First-principles data

Task: estimate the HSE06 on r2SCAN geometries result for an O atom (bonded to 2 In and 1 Ga; 3.60 Å from the defect) at an O vacancy (charge 0; the missing O was bonded to 3 In and 1 Ga; nearest metals In at 1.7 Å, Ga at 1.8 Å, In at 2.2 Å, In at 2.6 Å and Ga at 3.0 Å) in non-crystalline In-Ga oxide of metal composition In:Ga = 1:1 (remark: such values missed their lab check; a learned potential made the glass).
Answer: ¹⁷O NMR quadrupolar coupling parameter C_Q 4.90 MHz

Task: estimate the r²SCAN result for an O atom (bonded to 3 In; 3.54 Å from the defect) at an O vacancy holding one H (charge +1; as H on metal; the missing O was bonded to 2 In and 2 Zn; nearest metals Zn at 1.9 Å, In at 2.2 Å, In at 2.3 Å, Zn at 2.7 Å and In at 3.8 Å) in non-crystalline In-Zn oxide of metal composition In:Zn = 5:1 (remark: such values missed their lab check; a learned potential made the glass).
Answer: ¹⁷O NMR quadrupolar coupling parameter C_Q 3.01 MHz and ηQ 0.77

Task: estimate the r²SCAN result for an O atom (bonded to 2 Ga and 1 Zn at 1.83 to 2.01 Å) in amorphous In-Ga-Zn oxide (In:Ga:Zn = 1:2:1) (defect-free, quenched sample 8) (remark: such values missed their lab check; a learned potential made the glass).
Answer: ¹⁷O NMR quadrupolar coupling parameter C_Q 5.55 MHz and ηQ 0.60

Q: What does HSE06 on r2SCAN geometries give for an O atom (bonded to 1 In and 3 Ga at 1.90 to 2.26 Å) in non-crystalline In-Ga oxide of metal composition In:Ga = 1:5 (undefected host, quenched structure no. 7) (remark: such values missed their lab check; a learned potential made the glass; the sign means little, as η is near 1)?
A: The ¹⁷O NMR quadrupolar coupling parameter C_Q is 2.56 MHz.

Task: estimate the r²SCAN result for an O atom (neighbours Ga at 1.91 Å (which has 5 O), In at 2.06 Å (5 O), In at 2.15 Å (5 O); 3.54 Å from the defect) at an O vacancy (charge 0; the missing O was bonded to 1 In, 2 Ga and 1 Zn; nearest metals Ga at 1.5 Å, Zn at 1.8 Å, In at 2.3 Å, Ga at 2.8 Å and Zn at 3.1 Å) in amorphous In-Ga-Zn oxide (In:Ga:Zn = 1:4:1) (remark: such values missed their lab check; a learned potential made the glass; the sign means little, as η is near 1).
Answer: ¹⁷O NMR quadrupolar coupling parameter C_Q -3.68 MHz and ηQ 0.91

Q: What does LAK on r2SCAN geometries give for an O atom (bonded to 3 Ga; 2.86 Å from the defect) at an O vacancy holding two H (charge 0; as two H on metals; the missing O was bonded to 3 Ga; nearest metals Ga at 1.8 Å, Ga at 1.9 Å, Ga at 2.0 Å, Ga at 2.8 Å and Ga at 3.2 Å) in amorphous Ga2O3 (remark: such values missed their lab check; a learned potential made the glass)?
A: The ¹⁷O NMR quadrupolar coupling parameter C_Q is 6.32 MHz.

Task: estimate the r²SCAN result for an O atom (bonded to 3 Ga; 2.76 Å from the defect) at interstitial H (charge -1; as H on metal; nearest metals Ga at 1.8 Å, In at 2.0 Å, In at 2.1 Å, Ga at 3.0 Å and Ga at 3.6 Å) in amorphous In-Ga oxide (In:Ga = 1:2) (remark: such values missed their lab check; a learned potential made the glass; usually not the lowest form at this charge).
Answer: ¹⁷O NMR quadrupolar coupling parameter C_Q 5.92 MHz and ηQ 0.54

Task: estimate the LAK on r2SCAN geometries result for an O atom (bonded to 1 In and 3 Zn; 3.57 Å from the defect) at an O vacancy holding one H (charge -1; as H on metal; the missing O was bonded to 2 In and 1 Zn; nearest metals In at 1.7 Å, Zn at 1.8 Å, In at 2.6 Å, Zn at 2.8 Å and In at 3.0 Å) in non-crystalline In-Zn oxide of metal composition In:Zn = 1:5 (remark: such values missed their lab check; a learned potential made the glass; it may ionize in a larger cell; metals trap two of the electrons, and in HSE06 such forms are almost never as stable as charge +1).
Answer: ¹⁷O NMR quadrupolar coupling parameter C_Q -3.07 MHz

Task: estimate the LAK on r2SCAN geometries result for an O atom (bonded to 1 In and 3 Zn; 3.65 Å from the defect) at interstitial H (charge -1; as H on metal; nearest metals Zn at 1.7 Å, Zn at 1.7 Å, Zn at 2.1 Å, In at 3.4 Å and Zn at 3.5 Å) in non-crystalline In-Zn oxide of metal composition In:Zn = 1:1 (remark: such values missed their lab check; a learned potential made the glass; usually not the lowest form at this charge; includes a lasting rearrangement of the glass).
Answer: ¹⁷O NMR quadrupolar coupling parameter C_Q 1.55 MHz

Task: estimate the HSE06 on r2SCAN geometries result for an O atom (bonded to 3 In; 3.56 Å from the defect) at an O vacancy with one H 2.5 Å away (charge -1; as H on metal; the missing O was bonded to 3 In; the metals nearest to the vacant site are In at 1.7 Å, In at 2.0 Å, In at 2.5 Å, In at 3.3 Å and In at 4.0 Å) in amorphous In2O3 (remark: such values missed their lab check; a learned potential made the glass; it may ionize in a larger cell; metals trap two of the electrons, and in HSE06 such forms are almost never as stable as charge +1).
Answer: ¹⁷O NMR quadrupolar coupling parameter C_Q 5.50 MHz

Q: What does HSE06 on r2SCAN geometries give for an O atom (bonded to 4 In at 2.07 to 2.22 Å) in non-crystalline In-Zn oxide of metal composition In:Zn = 2:1 (undefected host, quenched structure no. 4) (remark: such values missed their lab check; a learned potential made the glass; the sign means little, as η is near 1)?
A: The ¹⁷O NMR quadrupolar coupling parameter C_Q is 1.54 MHz.

Task: estimate the r²SCAN result for an O atom (bonded to 2 In and 1 Ga at 1.84 to 2.13 Å) in amorphous oxide with a metal composition of In:Ga:Zn = 3:2:1 (undefected host, quenched structure no. 6) (remark: such values missed their lab check; a learned potential made the glass).
Answer: ¹⁷O NMR quadrupolar coupling parameter C_Q 5.86 MHz and ηQ 0.19

Q: What does HSE06 on r2SCAN geometries give for an O atom (bonded to 2 In and 2 Ga; 3.91 Å from the defect) at an O vacancy (charge +2; the missing O was bonded to 4 In; nearest metals In at 2.3 Å, In at 2.3 Å, In at 2.5 Å, In at 2.7 Å and Ga at 3.8 Å) in amorphous In-Ga oxide (In:Ga = 2:1) (remark: such values missed their lab check; a learned potential made the glass)?
A: The ¹⁷O NMR quadrupolar coupling parameter C_Q is -3.50 MHz.

Q: What does HSE06 on r2SCAN geometries give for an O atom (bonded to 3 In and 1 Zn; to 3 In without the defect; 2.83 Å from the defect) at an O vacancy holding one H (charge -1; as H on metal; the missing O was bonded to 2 In and 2 Zn; nearest metals Zn at 1.9 Å, In at 1.9 Å, Zn at 2.4 Å, In at 2.6 Å and Zn at 3.0 Å) in amorphous In-Zn oxide (In:Zn = 1:2) (remark: such values missed their lab check; a learned potential made the glass; it may ionize in a larger cell; metals trap two of the electrons, and in HSE06 such forms are almost never as stable as charge +1; the sign means little, as η is near 1)?
A: The ¹⁷O NMR quadrupolar coupling parameter C_Q is -2.63 MHz.

Task: estimate the r²SCAN result for an O atom (bonded to 3 Ga; 3.84 Å from the defect) at interstitial H (charge -1; as a hydroxyl; nearest metals Ga at 2.3 Å, Ga at 2.3 Å, Ga at 2.7 Å, In at 2.8 Å and In at 2.9 Å) in amorphous oxide with a metal composition of In:Ga:Zn = 2:3:1 (remark: such values missed their lab check; a learned potential made the glass; metals trap two of the electrons, and in HSE06 such forms are almost never as stable as charge +1).
Answer: ¹⁷O NMR quadrupolar coupling parameter C_Q 5.66 MHz and ηQ 0.49

Task: estimate the LAK on r2SCAN geometries result for an O atom (bonded to 1 In, 1 Ga and 2 Zn; 2.38 Å from the defect) at an O vacancy with one H 2.9 Å away (charge -1; as H on metal; the missing O was bonded to 1 Ga and 3 Zn; the metals nearest to the vacant site are Zn at 1.7 Å, Ga at 1.7 Å, Zn at 1.7 Å, Zn at 2.6 Å and Zn at 2.9 Å) in amorphous In-Ga-Zn oxide (In:Ga:Zn = 1:3:6) (remark: such values missed their lab check; a learned potential made the glass; metals trap two of the electrons, and in HSE06 such forms are almost never as stable as charge +1; the sign means little, as η is near 1).
Answer: ¹⁷O NMR quadrupolar coupling parameter C_Q -0.78 MHz